Simulation summary

Compound  Symmetry  Case  Method  Calculated band gap [eV]
CrMn₂I₆  C2/m  (001) plane strained biaxially by -0.5%  HSE06  1.94
MgAlInPbO₆  R3  -  PBE0  3.65
Zr4In2AlGa  Cmmm  -1% biaxial strain in the (001) plane  HSE06  0.00
KLaZrSnO₆  I4̄  (110) plane strained biaxially by -2%  HSE06@PBE  6.32